crystal & space group & theory & remark & transverse sound velocity v$_{t}$ of the polycrystalline aggregate [km/s] & Debye temperature derived from elastic moduli [K] \\
\hline
Fe$_{2}$HgY$_{3}$ & No. 123 & r²SCAN & not the ground state; doubtful: it relaxed to a cell whose proportions differ from the given one's by over 8% & 2.084 & 244.7 \\
ordered Co$_{2}$AsPSe$_{0.5}$S$_{1.5}$ & No. 1 & GGA-PBEsol & - & 4.429 & 609.4 \\
Lu$_{3}$O$_{12}$WY$_{3}$ & No. 146 & GGA-PBEsol & - & 2.998 & 424.8 \\
LiScPd2 & P4/mmm & GGA-PBEsol & - & 2.446 & 329.8 \\
Rb₂TlKH₄ & Cmmm, no. 65 & BEEF-vdW & - & 1.689 & 188.1 \\
Co$_{2}$MgO$_{6}$Sr$_{3}$ & No. 5 & MACE-MPA-0 (machine-learned potential) & not the ground state & 2.536 & 338.8 \\
IrNi$_{3}$Pt$_{5}$ & No. 157 & GGA-PBEsol & - & 2.423 & 338.6 \\
Sr2ZnO2Cl2 & C2/m & GGA-PBEsol & - & 2.179 & 268.6 \\
GaPO2S2 & P1 & GGA-PBEsol & - & 2.536 & 313.5 \\
AgCs$_{2}$Se$_{4}$Ta & No. 70 & r²SCAN & - & 1.167 & 117.2 \\
O$_{6}$Pb$_{2}$Sn & No. 12 & GGA-PBEsol & - & 1.930 & 267.0 \\
Ba$_{6}$Bi$_{3}$Br$_{2}$I & No. 12 & GGA-PBEsol & - & 1.469 & 139.3 \\
Fe5Pb & P-3m1 & HSE & - & 2.252 & 307.0 \\
Cu$_{3}$S$_{2}$SeTaTe & No. 8 & PET-OMat-S (machine-learned potential) & - & 2.007 & 233.0 \\
NaSr2AcSe4 & P2/m & GGA-PBEsol & - & 2.224 & 237.5 \\
CsLiS$_{2}$Sn & No. 12 & GGA-PBEsol & - & 1.437 & 157.3 \\
Al$_{2}$RuSc$_{2}$Ti & No. 107 & SevenNet-0 (machine-learned potential) & doubtful: it relaxed to a cell whose proportions differ from the given one's by over 8% & 2.312 & 298.2 \\
Mg$_{4}$NbO$_{4}$S & No. 87 & GGA-PBEsol & - & 4.169 & 615.6 \\
In$_{2}$NiPd & No. 123 & PET-OMAD-S (machine-learned potential) & - & 1.892 & 251.2 \\
B$_{2}$NP & No. 122 & DFT-LDA & - & 8.388 & 1352 \\
ordered Hf$_{0.5}$Zr$_{0.5}$MnFeP$_{2}$ & No. 21 & MACE-MPA-0 (machine-learned potential) & - & 3.212 & 456.3 \\
ordered Cd$_{0.4}$Mg$_{0.6}$S$_{0.6}$Se$_{0.4}$ & No. 44 & GGA-PBEsol & - & 2.108 & 242.7 \\
ordered Cd$_{0.5}$Hg$_{0.25}$Mg$_{0.25}$Te & No. 25 & HISS & - & 1.648 & 169.2 \\
PtSiTi & No. 216 & GGA-PBEsol & - & 2.859 & 373.7 \\